Sc3MgIn4 (space group I4/mmm) by GGA-PBEsol (remark: the magnetic order is undecided) → net moment 0.08 μB per atom
Pr7Hg3 (space group P63mc) by r²SCAN (remark: 4f moments left out) → net moment 0.00 μB per atom
CuGePS (space group R3m) by HSE → net moment 0.00 μB per atom
Cu6MnNbSe8 (space group F-43m) by r²SCAN → net moment 0.00 μB per atom
orthorhombic LuAlO3 by r²SCAN → net moment 0.00 μB per atom
Zn2Co3O8 (space group P63mc) by r²SCAN (remark: the magnetic order is undecided) → net moment 0.23 μB per atom
TlFeBr3 (space group Pnma) by r2SCAN+rVV10 → net moment 0.00 μB per atom
CdBe3S4 (space group R3m) by HSE → net moment 0.00 μB per atom
CoPtAl (space group Cmcm) by r²SCAN → net moment 0.00 μB per atom
CsPtHg3 (space group Pm-3m) by r²SCAN → net moment 0.00 μB per atom
Nd4ZnS3 (space group I4/mmm) by r²SCAN (remark: 4f moments left out) → net moment 0.00 μB per atom
Rb2Se2O5 (space group C2221) by HSE06+D3 → net moment 0.00 μB per atom
Ni4Sn (space group Imma) by r²SCAN → net moment 0.28 μB per atom
Sc4Ga2O (space group I4/mmm) by r²SCAN → net moment 0.00 μB per atom
Sc4AsTe3 (space group Pm-3m) by r²SCAN → net moment 0.00 μB per atom
Zn4Si2O7(OH)2·H2O (space group Imm2) by r2SCAN+rVV10 → net moment 0.00 μB per atom
Tb2PbTe (space group R-3m) by HSE (remark: 4f moments left out) → net moment 0.00 μB per atom
Ba4In2O (space group I41/amd) by r²SCAN → net moment 0.00 μB per atom
CaCr(PO4)2 (space group C2/m) by r2SCAN+U (remark: the magnetic order is undecided) → net moment 0.17 μB per atom
hübnerite (MnWO4) by r2SCAN+U+rVV10 → net moment 0.00 μB per atom
Sr5In2Bi6 (space group Pbam) by r2SCAN+rVV10 → net moment 0.00 μB per atom
Cu2Ga2Te3S (space group C2) by HSEsol → net moment 0.00 μB per atom
CaMnSe2 (space group P-4m2) by r²SCAN → net moment 0.00 μB per atom
CsNiAsO4 (space group R-3) by r2SCAN+U → net moment 0.00 μB per atom
Cu2HgSnSeS3 (space group Cm) by HSE06+D3 → net moment 0.00 μB per atom
orthorhombic BeSiN2 (space group Pna21) by r²SCAN → net moment 0.00 μB per atom
Sc3Zn11 (space group Immm) by r²SCAN → net moment 0.00 μB per atom
Cu2CdIn2Se5 (space group C2221) by HSE → net moment 0.00 μB per atom
YPO4 (space group P6422) by r²SCAN → net moment 0.00 μB per atom
MgAl10O16 (space group R3m) by r²SCAN → net moment 0.00 μB per atom
Hf4NbC4 (space group I4/m) by r²SCAN → net moment 0.00 μB per atom
V2Se3 (space group C2/m) by r2SCAN+rVV10 → net moment 0.00 μB per atom